β-gallium sesquioxide, titanium-lithium pair (Ti_Ga–Li_Ga), charge 0, spin 1/2, on the Ga site with 4 O at a mean 1.84 Å and the Ga site with 6 O at a mean 2.00 Å, about C1 symmetry, nucleus: Ga with 6 O at 1.92 to 2.08 Å, 2.01 Å from the atom with the most spin
functional: HSE06 hybrid DFT
remark: the isotropic part lacks core polarization
⁶⁹Ga isotropic hyperfine coupling: -56.9 MHz
dipolar hyperfine coupling T(⁶⁹Ga) (A∥ = A_iso + 2T): -0.44 MHz

hexagonal gallium mononitride, magnesium-iron pair (Mg_Ga–Fe_Ga), charge 0, spin 2, about Cs symmetry, nucleus: Ga with 4 N at 1.94 to 1.97 Å, 3.2 Å from the atom with the most spin, mean of 2 alike
functional: DD-PBE0 on HSE06 geometries
remark: the isotropic part lacks core polarization
⁶⁹Ga isotropic hyperfine coupling: 11.2 MHz
dipolar hyperfine coupling T(⁶⁹Ga) (A∥ = A_iso + 2T): 1.24 MHz

zinc-blende gallium monoarsenide (space group No. 216), nitrogen-gallium pair (N_As–Ga_As), charge +1, spin 1/2, about C1 symmetry, nucleus: Ga with 1 N at 2.03 Å, 1 Ga at 2.46 Å and 2 As at 2.54 to 2.58 Å, 2.46 Å from the atom with the most spin
functional: PBEsol on HSE06 geometries
remark: rough, as it's sensitive to the k-mesh; the isotropic part lacks core polarization
⁶⁹Ga isotropic hyperfine coupling: 64.4 MHz
dipolar hyperfine coupling T(⁶⁹Ga) (A∥ = A_iso + 2T): 12.6 MHz

zinc-blende gallium monophosphide (space group No. 216), chromium atom occupying a gallium lattice site (Cr_Ga), charge -2, spin 5/2, about Td symmetry, nucleus: Ga with 4 P at 2.36 to 2.37 Å, 5.44 Å from the atom with the most spin, mean of 6 alike
functional: r²SCAN on HSE06 geometries
remark: the isotropic part lacks core polarization; in a test radical the isotropic part was over 25% off the all-electron value
⁶⁹Ga isotropic hyperfine coupling: 1.42 MHz
dipolar hyperfine coupling T(⁶⁹Ga) (A∥ = A_iso + 2T): 0.09 MHz